First-principles data

DFT (PBEsol) gives anatase hafnium oxide (remark: doubtful: it includes the strain energy of another functional's geometry) a ΔE vs. fluorite phase of -31.53 meV/atom. DFT-LDA gives t-zirconia (remark: doubtful: it includes the strain energy of another functional's geometry) a ΔE vs. fluorite phase of -8.85 meV/atom.